Simulation summary

## yttrium aluminum tungsten oxide (Y7Al24WO48) [C2, No. 5]
r2SCAN meta-GGA results
remark: the magnetic order is undecided
net moment: 0.0 μB/atom

## Sc3Ir4Zn intermetallic [P4/mmm, No. 123], (111) slab
DFT-LDA results
surface energy: 2.4 J/m2

## tantalum selenide (Ta2Se3) [P2_1/m, No. 11]
r²SCAN+rVV10 results
energy of formation: -0.9 eV/atom

## LiAcBi intermetallic [P-6m2, No. 187]
r²SCAN+rVV10 results
shear modulus: 34 GPa
Young's modulus: 82 GPa

## tri-alpha-PbO2-type ZnTa2O6, native Zn interstitial (Zn_i)
the study of a defect (r²SCAN, against HSE06's band edges, with one trapped carrier's self-interaction removed) results
defect's formation energy in mid-gap, under the growth that favours it: -0.91 eV
interstitial's formation energy in mid-gap, from its element: -0.91 eV

## RhCu2 intermetallic [P-3m1, No. 164]
r²SCAN+rVV10 results
shear modulus: 85 GPa
Young's modulus: 223 GPa

## NaCl-type RbBr
r2SCAN meta-GGA results
net moment: 0.0 μB/atom

## rubidium samarium fluoride (Rb3SmF6) [P2_1/c, No. 14]
r2SCAN meta-GGA results
remark: 4f moments left out
net moment: 0.0 μB/atom

## Ni4Cu5 intermetallic [P-3m1, No. 164]
r²SCAN+rVV10 results
energy of formation: 0.0 eV/atom

## ordered Sr0.5Ca0.5N [C2/m, No. 12], neutral N vacancy (VN), N-rich limit
r2SCAN meta-GGA results
defect formation energy: 1.8 eV

## gadolinium magnesium nickel boride (GdMgNi3B) [P6/mmm, No. 191]
r²SCAN+rVV10 results
volume: 14 Å³/atom

## Ta3AlC2 MAX phase, F interstitial (F_i)
r2SCAN meta-GGA results
binding energy of one added F atom: 2.13 eV
volume that one added F atom takes up: 5.6 Å³
change of the cell's net moment with one F atom added: 0.00 μB

## PtC6N4H12Cl2 [P-1, No. 2]
r²SCAN+rVV10 results
energy of formation: -0.1 eV/atom

## platinum telluride (Pt5Te4) [P2_1/c, No. 14], O interstitial (O_i)
r2SCAN meta-GGA results
binding energy of one added O atom: -0.12 eV
volume that one added O atom takes up: 9.6 Å³
change of the cell's net moment with one O atom added: 0.00 μB

## Li2PtIn intermetallic [F-43m, No. 216]
r2SCAN meta-GGA results
density: 8.48 g/cm³
energy above competing phases: -48 meV/atom
cohesive energy: 3.44 eV/atom
states at Fermi level: 0.34 per eV per atom

## Ca2InPN4 [Pmn2_1, No. 31], (120) slab
r2SCAN meta-GGA results
remark: perhaps lowered by a distortion
surface energy: 1.0 J/m2

## Ba24Cr7TeO48 [Cm, No. 8]
r2SCAN meta-GGA results
energy of formation: -2.6 eV/atom

## BeGeAsP [Cc], (20-1) surface
r2SCAN meta-GGA results
surface energy: 1.0 J/m2

## lead titanium oxide (PbTi2O5) [Pmmn, No. 59]
the study of doping limits (r²SCAN, against HSE06's band edges) results
n-type doping limit below the conduction-band bottom: 0.51 eV

## yttrium molybdenum oxide (Y6MoO12) [R-3, No. 148]
r2SCAN meta-GGA results
net moment: 0.0 μB/atom

## Zr48CrSi15 [P1], dilute Cr solute
DFT-LDA results
heat of solution of the dopant: 0.94 eV
heat of solution of the dopant at saturation: 0.97 eV
change of volume by one atom of the dopant: -1.1 Å³
binding energy of the dopant with a vacancy: 0.19 eV

## LiAg7Cr8Hf8S32 [Fmm2, No. 42]
r2SCAN meta-GGA results
shear modulus: 28 GPa
Young's modulus: 76 GPa

## AgCr(SO4)2 [C2/m, No. 12]
r²SCAN+rVV10 results
largest atomic moment: 2.40 μB
magnetisation: 0.00 T
lead of parallel spins over the best other order: -4 meV per magnetic atom

## Lu2WO6 [P2/c]
r2SCAN meta-GGA results
shear modulus: 85 GPa
Young's modulus: 221 GPa